First-principles data

Task: estimate the PBEsol result for InGaAlAs3 (P3m1, No. 156).
Answer: theoretical E_LUMO − E_HOMO 0.154 eV

Task: estimate the r2SCAN0 result for Mg substituting for In in InGaAlP3 (P3m1) (under +1% of biaxial strain in the (0001) plane (on the ordered crystal's own axes), 1 in 4).
Answer: theoretical E_LUMO − E_HOMO 0.000 eV

Q: What does r2SCAN give for neutral As on the Ru site (As(Ru)) in anduoite (RuAs2) (supercell size: 24 atoms)?
A: The theoretical E_LUMO − E_HOMO is 0.000 eV.

Q: What does PBE give for Si substituting for Ga (Si(Ga)) (site 2 of 4) in ordered GaP0.25As0.75 (Cm, No. 8) (with 25% silicon)?
A: The theoretical E_LUMO − E_HOMO is 0.000 eV.

Task: estimate the PBE result for Ti substituting for Y in YScN2 (C2/m) (12.5% Ti).
Answer: theoretical E_LUMO − E_HOMO 0.000 eV

Q: What does PBE give for Y3Sc4N7 (C2/m)?
A: The theoretical E_LUMO − E_HOMO is 0.056 eV.

Task: estimate the HSE06 result for Mn substituting for Li (Mn(Li)) in LiSiNO (Pca21, No. 29) (substitution level 1/8).
Answer: theoretical E_LUMO − E_HOMO 1.656 eV, net μ_spin per cell 4 μB and largest on-site spin moment 3.666 μB

Q: What does PBEsol give for Ni substituting for Au (Ni(Au)) in AgAuO (Cmme, No. 67) (substitution level 1/8)?
A: The theoretical E_LUMO − E_HOMO is 0.000 eV.

Task: estimate the LDA result for C substituting for N (C(N)) in wurtzite H4NF (substitution level 1/6).
Answer: theoretical E_LUMO − E_HOMO 1.325 eV

Task: estimate the PBE+D3(BJ) result for vanadium substituting for Ti in TiSnSe4 (P3m1, No. 156) (substitution level 1/4).
Answer: theoretical E_LUMO − E_HOMO 0.000 eV

Task: estimate the RPBE+D3 result for neutral Se on the S site (Se(S)) (site 2 of 2) in Cd3SSeTe (P3m1, No. 156) (supercell size: 36 atoms).
Answer: theoretical E_LUMO − E_HOMO 0.095 eV

Task: estimate the rev-vdW-DF2 result for 3R graphite (C).
Answer: theoretical E_LUMO − E_HOMO 0.035 eV